First-principles data

RPBE+D3 gives a sheet of BiSbSe3 (space group R3m) (2 layers) (remark: doubtful) an E_vac − E_VBM of 5.34 eV. PBE gives GaAlScLaO6 (space group R3) (remark: doubtful) an orientationally averaged effective hole mass (harmonic average) of 2.015 m0. Experiment gives ZrO2 (tetragonal, P42/nmc) a mean surface energy of 0.9 J/m² (nanostructure, surface enthalpy, nanocrystalline samples, area from XRD crystallite size, oxide melt solution calorimetry). RPBE predicts that the (1 0 0) face of tetragonal ZrO2 (9.0 Å film) (remark: doubtful: it includes the strain energy of another functional's geometry) has a surface energy of 1.31 J m-2. WC gives MoW3S7Te (space group Cm) (remark: doubtful: it includes the strain energy of another functional's geometry) a formation energy per atom of -0.82 eV per atom. PBE gives Nb at the Ta position (NbTa) in TaN (space group P-6m2) (under -2.4% of biaxial strain in the (0001) plane, 1 in 18) (remark: doubtful: it includes the strain energy of another functional's geometry) a ΔE_sub of -0.07 eV. HSE06@PBE gives a neutral O interstitial (O(i)) in PdLi2O2 (space group Immm) (45-atom cell) a calculated largest energy gap near the Fermi level of 1.963 eV and a calculated occupied-unoccupied gap of 1.963 eV. HSE06 gives the (100) surface of Si3Ge2Sn (space group Imm2) (4.1 Å film, hydrogen-capped) an electron affinity of 2.98 eV. PBE predicts that the (11-20) surface of SiGe (space group P-3m1) (5.9 Å film, hydrogen-capped) has an electron affinity of 3.15 eV. PBEsol predicts that Ti3AgCuTeP6O24 (space group R3) has a V/N of 13.0 Å3/atom. PBE predicts that a neutral missing Zn atom (VZn) (site 1 of 3) in ordered Cd0.25Zn0.75O (space group P3m1) (32-atom cell) has an average outward displacement of the defect's nearest neighbors of 0.203 angstrom and a maximum host-atom displacement Δr_max of 0.231 angstrom. Measurements on SiO2 (amorphous) find an electron affinity of 0.9 eV (298 K). PBE predicts that the (0001) face of α-quartz SiO2 (space group P3221) (7.3 Å film) has an electron affinity of 4.97 eV. PBE gives a (001)-oriented slab of Te (about 10 Å thick, with Se for the outermost Te) a calculated band gap of 0.00 eV. PBEsol gives CaBaLi2H6 (space group Fm-3m) (remark: doubtful) an ε(0) of 90.2. LDA gives the (11-20) face of MoZrN2 (space group P-6m2) (7.4 Å film) (remark: doubtful: it includes the strain energy of another functional's geometry) a surface energy of 2.66 J m-2. AM05 gives N at the O position (NO) (site 2 of 6) in ordered Hf0.75Zr0.25O2 (space group Pmm2) (3.12% N) a net spin magnetisation per cell of 1 μ_B and a maximum site-projected spin moment of 0.463 μ_B. SevenNet-l3i5 (machine-learned potential) gives S at the C position (SC) in Hf5C2N3 (space group C2/m) (1 in 6) a ΔE_sub of -0.22 eV. r2SCAN gives a nanosheet of ordered InTe0.5Se0.5 an a of 4.193 angstrom, a lattice constant b of 21.68 angstrom, a nearest-neighbor distance averaged over all atoms of 2.717 angstrom, a height difference Δz between the highest and lowest atoms of 5.771 angstrom and an average bond length from Se to its 3 closest atoms of 2.672 angstrom. PBE predicts that a neutral missing Al atom (VAl) (4-fold site) in PbAl5Ba5 (space group P-6m2) (33-atom cell) has an average outward displacement of the defect's nearest neighbors of -0.064 angstrom and a maximum host-atom displacement Δr_max of 0.431 angstrom. PBEsol gives the (1 0 0) face of ordered Ge0.25Si0.75 (space group C2/m) (18.9 Å film, hydrogen-capped) a calculated band gap of 0.65 eV. PET-MAD-S 1.6 (machine-learned potential) gives PtZrSi2 (space group Pmn21) a bulk modulus B of 145 GPa. LDA predicts that Ta substituting for Na in BaNaP6 (space group Cm) (1 in 4) (remark: doubtful: it includes the strain energy of another functional's geometry) has a ΔE_sub of 1.75 eV. LDA gives the (1 1 1) face of antifluorite Ir2P (19.4 Å film) (remark: doubtful: it includes the strain energy of another functional's geometry) a surface energy of 2.34 J m-2. HSE06@PBE gives the (10-10) face of ordered Hg0.5Cd0.5S (space group P63mc) (10.8 Å film) a calculated min. direct gap of 1.494 eV. r2SCAN gives the (110) surface of Li2ClF (space group P4/mmm) (7.1 Å film) an E_vac − E_VBM of 7.70 eV.